{"formula": "rhombohedral HgZnO2", "sg": "R-3m", "xc": "ensemble Monte Carlo (on r2SCAN's valleys corrected by HSE06)", "remark": "with imaginary phonons left out", "electron drift velocity reduction from E_peak to 2E_peak (T = 600 K) [%]": 17, "electron peak velocity v_peak at 600 K [10⁷ cm/s]": 1.013, "field E at which electron v_d reaches 90% of v_max at 600 K [kV/cm]": 130, "electron mobility parallel to the electric field at 600 K (Monte Carlo) [cm² V⁻¹ s⁻¹]": 85, "mean electron energy ⟨E⟩ (F = 100 kV/cm, T = 600 K) [eV]": 0.122, "average electron velocity over the first 50 nm at 100 kV/cm and 600 K [10⁷ cm/s]": 0.73}